Task: estimate the r²SCAN result for Sc4Pd3Cu (space group P4/mmm).
Answer: Sc 3d partial density of states at the Fermi level per eV per Sc atom 0.66, Pd 4d partial density of states at the Fermi level per eV per Pd atom 0.16 and Cu 3d partial density of states at the Fermi level per eV per Cu atom 0.11

Task: estimate the r²SCAN result for Ti<sub>5</sub>Pt<sub>3</sub> intermetallic (space group P6<sub>3</sub>/mcm, No. 193).
Answer: Ti 3d partial density of states at the Fermi level per eV per Ti atom 0.72 and Pt 5d partial density of states at the Fermi level per eV per Pt atom 0.12

Q: What does r²SCAN give for the lanthanum cobalt nitride LaCoN (space group P4<sub>2</sub>/mmc, No. 131)?
A: The La 5d partial density of states at the Fermi level per eV per La atom is 0.12, the La 4f partial density of states at the Fermi level per eV per La atom is 0.036, the Co 3d partial density of states at the Fermi level per eV per Co atom is 0.51 and the N 2p partial density of states at the Fermi level per eV per N atom is 0.054.

Task: estimate the r²SCAN result for Rh2IrPt9 (space group P4/mmm).
Answer: Rh 4d partial density of states at the Fermi level per eV per Rh atom 2.14, Ir 5d partial density of states at the Fermi level per eV per Ir atom 1.94 and Pt 5d partial density of states at the Fermi level per eV per Pt atom 1.47

Task: estimate the r²SCAN result for the yttrium silicide Y<sub>5</sub>Si<sub>3</sub> (space group I4/mcm, No. 140).
Answer: Y 4d partial density of states at the Fermi level per eV per Y atom 0.87 and Si 3p partial density of states at the Fermi level per eV per Si atom 0.11

Task: estimate the r²SCAN result for Mg<sub>2</sub>Zn<sub>2</sub>In intermetallic (space group Cmmm, No. 65).
Answer: Zn 3d partial density of states at the Fermi level per eV per Zn atom 0.007, In 5s partial density of states at the Fermi level per eV per In atom 0.091 and In 5p partial density of states at the Fermi level per eV per In atom 0.46

Task: estimate the r²SCAN+U result for the vanadium tungsten oxide V<sub>3</sub>W<sub>2</sub>O<sub>12</sub> (space group Pbcn, No. 60).
Answer: V 3d partial density of states at the Fermi level per eV per V atom 0.37, W 5d partial density of states at the Fermi level per eV per W atom 0.36 and O 2p partial density of states at the Fermi level per eV per O atom 0.050

Task: estimate the r²SCAN result for Ca<sub>6</sub>Pd<sub>2</sub>Bi intermetallic (space group Immm, No. 71).
Answer: Ca 3d partial density of states at the Fermi level per eV per Ca atom 0.48, Pd 4d partial density of states at the Fermi level per eV per Pd atom 0.13, Bi 6s partial density of states at the Fermi level per eV per Bi atom 0.013 and Bi 6p partial density of states at the Fermi level per eV per Bi atom 0.28